DFT results

| Compound | Space group | Case | Theory | Remark | Result | observed |
|---|---|---|---|---|---|---|
| AuCu4(101) slab | No. 139 | film thickness 10.7 Å | PBEsol | - | surface energy σ 1.56 J/m2 | Cu0.8Au0.2 (alloy): mean surface energy 1.16 J/m² (1123 K) |
| SrMg2PtGa | I4mm | - | SevenNet-0 (machine-learned potential) | - | wavenumber of the lowest-lying optical phonon at the Brillouin zone centre (negative if imaginary) 58.36 cm-1 | - |
| TiBi2 | Fddd | (010) surface, 7.6 Å film | PET-OMat-S (machine-learned potential) | - | surface energy σ 0.60 J/m2 | - |
| Ca2LaAu2(101) slab | No. 127 | film thickness 7.6 Å | r²SCAN | - | mean distance to the closest neighbouring atom 2.930 angstrom; slab thickness d between the centres of the outermost atoms 6.859 angstrom; closest atom–atom distance 2.813 angstrom | - |
| SrCa2Zn2 | I4/mmm | - | r²SCAN | - | a-axis lattice constant 4.970 angstrom; unit-cell parameter c 12.82 angstrom | - |
| ZrSe2 | No. 194 | neutral Zr-site vacancy (site 1 of 2), 36-atom host supercell | r²SCAN+D3(BJ) | - | average displacement of first-nearest-neighbor atoms away from the defect site -0.264 angstrom; largest host-atom relaxation distance 0.949 angstrom | - |
| LiNbO3-type ZnTiO3 | R3c | Mo substituting for Zn, 1 in 8 | HSE06 | doubtful: differences from other cells or methods may come from unequal k-meshes, smearings or other settings | largest local magnetic moment (spin contribution) 1.667 Bohr magnetons | - |
| Zr4C2SbAs | No. 187 | Zn-on-As substitution, 1 out of 4 | r²SCAN-L | doubtful: it includes the strain energy of another functional's geometry | ΔE_sub 2.22 eV | - |
| Li2TlAsSe4 | No. 121 | - | r²SCAN | - | elastic tensor component C33 27.96 GPa; elastic tensor component C44 12.26 GPa; largest normal-mode wavenumber at the simulation cell's Brillouin-zone center 306.5 cm-1; Poisson's ratio (Voigt–Reuss–Hill average) 0.290; longitudinal wave speed cL in a polycrystal 2.963 km s⁻¹; polycrystalline shear wave velocity 1.612 km s⁻¹ | - |
| Cu2Al(001) slab | No. 141 | film thickness 5.6 Å | PBEsol | - | surface energy σ 1.65 J/m2 | - |
| NaAlPb2O6 | R3 | neutral Al-on-Pb antisite (site 2 of 2), 40-atom cell | DD-r²SCANH | - | calculated energy separation between the highest filled and lowest empty states 1.149 eV; total magnetic moment per cell 1 Bohr magnetons; largest local magnetic moment (spin contribution) 0.282 Bohr magnetons | - |
| SbAs3Se8 | Cm | - | rev-vdW-DF2 | doubtful | electron effective mass m* 0.27 mₑ | - |
| CaCu2As2 | No. 67 | Co-on-Cu substitution (5-fold site), 1 out of 12 | HSE06 | - | DOS within ~0.4 eV of EF 0.240 states/eV per atom | - |
| Sr2Pt2AlGa3Si2 | No. 5 | - | PBEsol | - | DOS within ~0.4 eV of EF 0.391 states/eV per atom; mixing energy relative to SrPtAl2Si and SrPtGa2Si in the I4mm structure 3.786 meV/atom | - |
| Fe7Pt6 | R-3m | - | PET-OMat-S (machine-learned potential) | - | heat of formation -0.12 eV/atom | - |
| Pt4NiCuAl9 | No. 1 | - | optB88-vdW | - | DOS within ~0.4 eV of EF 0.466 states/eV per atom | - |
| La5Ir2Zn5 | No. 12 | - | r²SCAN | - | volume 24.9 Å³/atom | - |
| RbNaPb2As2(11-20) slab | No. 156 | film thickness 6.4 Å | r²SCAN | - | surface energy σ 0.37 J/m2 | - |
| Rb2CaZn2Se2S2 | No. 8 | - | r²SCAN | - | volume 26.7 Å³/atom | - |
| CuAl5 | P4/mmm | (101) surface, 10.9 Å film | LDA | doubtful | DOS within ~0.2 eV of EF 0.362 states/eV per atom | - |
| TiFeAs | No. 189 | - | MACE-MPA-0 (machine-learned potential) | - | volume 13.5 Å³/atom | - |
| Rb2Cd2OSe2 | C2/m | (010) surface, 4.3 Å film | HSE06 | - | surface energy σ 0.32 J/m2 | - |
| Sr2Bi2O5 | Pnma | Ti substituting for Bi (site 2 of 2), 1 in 8 | HSE06 | - | ΔE_sub -4.24 eV | - |
| RuNbO4(110) slab | No. 109 | film thickness 4.8 Å | HSE06 | doubtful: it includes the strain energy of another functional's geometry | surface energy σ 1.08 J/m2 | - |